DFT results

otherwise hydrogen-terminated Si(110) surface, reaction Ga(CH3)3(g) → Ga(CH3)2* + CH3* (dissociative adsorption) at two top atoms that surface each other across a trough (bare Si and bare Si), slab model with a 1.25 nm² lateral cell | r2SCAN+rVV10 | Ga-Si bond length of the newly formed bond in the product 2.42 Å | C-Si bond length of the newly formed bond in the product 1.90 Å
Si0.5Ge0.5(100)-(2×1) slab whose dimer atoms each carry one H, reaction Si-H* + GaMe3 → Si-GaMe2* + CH4 (ligand exchange on a hydrogen-ended surface), slab model with a 1.22 nm² lateral cell | r2SCAN+rVV10 (remark: one random arrangement of the alloy) | Ga-Si bond length of the newly formed bond in the product 2.40 Å